Computed values

crystal  space group  experiment  functional  remark  result
Mn₂Sb₄Zn₃  Cmce  -  r²SCAN+rVV10  -  maximum atomic magnetic moment μ_max 3.59 μ_B; spontaneous magnetization 0.00 T; absolute value of the spin polarization at EF 0.00 %; E(lowest non-FM order) − E(FM) -4 meV per magnetic atom
CoO₆PdZr  P-31m  -  r²SCAN+U  -  maximum atomic magnetic moment μ_max 0.87 μ_B; spontaneous magnetization 0.00 T; E(lowest non-FM order) − E(FM) -4 meV per magnetic atom
Co₃IO₁₄Y₄  R-3m  -  r²SCAN+U  the magnetic order is undecided  maximum atomic magnetic moment μ_max 2.03 μ_B; spontaneous magnetization 0.09 T; E(lowest non-FM order) − E(FM) -16 meV per magnetic atom
MgMnScO4  P212121  -  r²SCAN+U  the magnetic order is undecided  maximum atomic magnetic moment μ_max 4.02 μ_B; spontaneous magnetization 0.59 T; E(lowest non-FM order) − E(FM) 1 meV per magnetic atom
Al₂CMn₂Tb  P4/mmm  -  r²SCAN  4f moments left out  maximum atomic magnetic moment μ_max 2.60 μ_B; spontaneous magnetization 0.00 T; absolute value of the spin polarization at EF 0.00 %; E(lowest non-FM order) − E(FM) -16.3 meV per magnetic atom
Cu₅FO₄  P2₁/m  -  r²SCAN  -  maximum atomic magnetic moment μ_max 0.64 μ_B; spontaneous magnetization 0.00 T; absolute value of the spin polarization at EF 0.00 %; E(lowest non-FM order) − E(FM) -34 meV per magnetic atom
Cl₇CoFeHo  C2  -  r²SCAN+U+rVV10  4f moments left out; the magnetic order is undecided  maximum atomic magnetic moment μ_max 3.59 μ_B; spontaneous magnetization 0.05 T; E(lowest non-FM order) − E(FM) -1 meV per magnetic atom
Fe₈O₁₆Ti₃  I-42d  -  r²SCAN+U  -  maximum atomic magnetic moment μ_max 3.85 μ_B; spontaneous magnetization 0.00 T; E(lowest non-FM order) − E(FM) -44 meV per magnetic atom
BCo₂Fe₂  Pmma  BCo2Fe2 (amorphous): saturation magnetisation = 1.499 T  r²SCAN  -  maximum atomic magnetic moment μ_max 3.01 μ_B; spontaneous magnetization 1.97 T; absolute value of the spin polarization at EF 10 %; E(lowest non-FM order) − E(FM) 129 meV per magnetic atom
CuF₈Ni  Imm2  -  r²SCAN  -  maximum atomic magnetic moment μ_max 0.80 μ_B; spontaneous magnetization 0.00 T; E(lowest non-FM order) − E(FM) -4 meV per magnetic atom
Cr₂GeMn  Pmmn  -  r²SCAN  -  maximum atomic magnetic moment μ_max 3.74 μ_B; spontaneous magnetization 0.76 T; absolute value of the spin polarization at EF 12 %
CuIrTi₆  P4mm  -  r²SCAN  the magnetic order is undecided  maximum atomic magnetic moment μ_max 0.47 μ_B; spontaneous magnetization 0.00 T; absolute value of the spin polarization at EF 0.00 %; E(lowest non-FM order) − E(FM) -3 meV per magnetic atom
YRu3P4  P21/m  -  r²SCAN+rVV10  the magnetic order is undecided  maximum atomic magnetic moment μ_max 0.15 μ_B; spontaneous magnetization 0.01 T; absolute value of the spin polarization at EF 19 %
CoFO₄S  P-1  -  r²SCAN+U+rVV10  -  maximum atomic magnetic moment μ_max 3.06 μ_B; spontaneous magnetization 0.00 T; E(lowest non-FM order) − E(FM) -62 meV per magnetic atom
MnCo2B2  Cmmm  -  r²SCAN  the magnetic order is undecided  maximum atomic magnetic moment μ_max 3.62 μ_B; spontaneous magnetization 0.00 T; absolute value of the spin polarization at EF 0.00 %; E(lowest non-FM order) − E(FM) -2 meV per magnetic atom
Li2NiFe2O5  C2/m  -  r²SCAN+U  -  maximum atomic magnetic moment μ_max 3.85 μ_B; spontaneous magnetization 0.12 T; absolute value of the spin polarization at EF 72 %; E(lowest non-FM order) − E(FM) -66 meV per magnetic atom
Ba4Tc3O12  R-3m  -  PBEsol  -  maximum atomic magnetic moment μ_max 0.26 μ_B; spontaneous magnetization 0.01 T; absolute value of the spin polarization at EF 29 %
GeIrO₃  P-1  -  r²SCAN  the magnetic order is undecided  maximum atomic magnetic moment μ_max 0.07 μ_B; spontaneous magnetization 0.00 T; absolute value of the spin polarization at EF 2 %; E(lowest non-FM order) − E(FM) 0.0 meV per magnetic atom
AlGeMn₂Nd₂Si₂  Amm2  -  r²SCAN  4f moments left out  maximum atomic magnetic moment μ_max 3.48 μ_B; spontaneous magnetization 0.00 T; absolute value of the spin polarization at EF 0.00 %; E(lowest non-FM order) − E(FM) -52.9 meV per magnetic atom
FeGaGe2  P-3m1  -  r²SCAN  -  maximum atomic magnetic moment μ_max 2.20 μ_B; spontaneous magnetization 0.00 T; absolute value of the spin polarization at EF 0.00 %; E(lowest non-FM order) − E(FM) -23 meV per magnetic atom
GeO₇W₂  C2  -  r²SCAN+U+rVV10  the magnetic order is undecided  maximum atomic magnetic moment μ_max 0.38 μ_B; spontaneous magnetization 0.19 T
FeMnO₆Sc₂  Ibca  -  r²SCAN+U  -  maximum atomic magnetic moment μ_max 3.97 μ_B; spontaneous magnetization 0.00 T; E(lowest non-FM order) − E(FM) -13 meV per magnetic atom
KTcO(AsO4)  Pna21  -  r²SCAN  -  maximum atomic magnetic moment μ_max 1.50 μ_B; spontaneous magnetization 0.00 T; E(lowest non-FM order) − E(FM) -172 meV per magnetic atom
Ge₅Mn₃Zn₂  Amm2  -  r²SCAN  -  maximum atomic magnetic moment μ_max 3.95 μ_B; spontaneous magnetization 0.07 T; absolute value of the spin polarization at EF 9 %; E(lowest non-FM order) − E(FM) -47 meV per magnetic atom
N₁₂Nb₈V₃  P-31m  -  r²SCAN  -  maximum atomic magnetic moment μ_max 1.52 μ_B; spontaneous magnetization 0.00 T; absolute value of the spin polarization at EF 0.00 %; E(lowest non-FM order) − E(FM) -93 meV per magnetic atom
AsInMnO₅  Pnnm  -  r²SCAN+U+rVV10  -  maximum atomic magnetic moment μ_max 4.00 μ_B; spontaneous magnetization 0.00 T; E(lowest non-FM order) − E(FM) -5 meV per magnetic atom
In₃Ni₂Sc₄Si  P2/m  -  r²SCAN  the magnetic order is undecided  maximum atomic magnetic moment μ_max 0.28 μ_B; spontaneous magnetization 0.01 T; absolute value of the spin polarization at EF 2 %; E(lowest non-FM order) − E(FM) 0.0 meV per magnetic atom
orthorhombic FeLaO₃  Pnma  ordered moment = 4.6 μB (for Fe), saturation magnetisation = 0.008294 T (weak ferromagnetism of canted antiferromagnet)  r²SCAN  -  maximum atomic magnetic moment μ_max 3.80 μ_B; spontaneous magnetization 0.00 T; E(lowest non-FM order) − E(FM) -311 meV per magnetic atom
Fe2GaO4  P41  Fe2GaO4 (spinel, Fd-3m): saturation moment per atom = 0.667 μB (slowly cooled)  r²SCAN+U  -  maximum atomic magnetic moment μ_max 3.97 μ_B; spontaneous magnetization 0.00 T; E(lowest non-FM order) − E(FM) -2 meV per magnetic atom
Fe₂NiO₆Si  C2/m  -  HSE06  -  maximum atomic magnetic moment μ_max 4.01 μ_B; spontaneous magnetization 0.00 T; E(lowest non-FM order) − E(FM) -103 meV per magnetic atom
CoLaPt₄  P6/mmm  -  PBEsol  -  maximum atomic magnetic moment μ_max 0.98 μ_B; spontaneous magnetization 0.00 T; absolute value of the spin polarization at EF 0.00 %; E(lowest non-FM order) − E(FM) -22 meV per magnetic atom
NiFe2Cl6  C2/c  -  r²SCAN+U+rVV10  -  maximum atomic magnetic moment μ_max 3.47 μ_B; spontaneous magnetization 0.00 T; E(lowest non-FM order) − E(FM) -25 meV per magnetic atom